Crystal  Space group  Case  Functional  Remark  Result  measured
MoZr$_2$N  Immm  -  PET-MAD-S 1.6 (machine-learned potential)  -  atomic volume 16.4 Å^3/atom  -
Mn$_2$Co$_3$In  Cmmm  -  HISS  -  calculated band-gap energy 0.00 eV  -
SrYCuSe3  Cmcm  on the lattice of BaYCuSe3  optPBE-vdW  -  calculated band-gap energy 1.20 eV  -
ZnCN$_2$  I$\bar{4}$2d  -  PBEsol  -  ε$_s$ 6.9  -
Ba$_4$O$_3$  P$\bar{4}$3m  (111) biaxial strain, ε = +3.6%  PBEsol  without LO-TO splitting  highest-frequency Γ mode without LO–TO splitting 324 cm-1  -
chalcopyrite ZnSiAs$_2$  -  -  PBEsol  -  atomic volume 21.4 Å^3/atom  -
Th$_2$NAsO  P3m1  -  r²SCAN+D3(BJ)-ATM  -  ε$_s$ 24.5  -
wurtzite AlAs  P6$_3$mc  -  PET-OMAD-S (machine-learned potential)  -  B$_0$ 70 GPa  AlAs (zincblende, F-43m): bulk modulus = 77 GPa